Simulation summary

formula  symmetry  system  method  ionization energy [eV]
Mg3Zn3In2N2S6  Pca21  (010) surface  DFT (r2SCAN)  6.66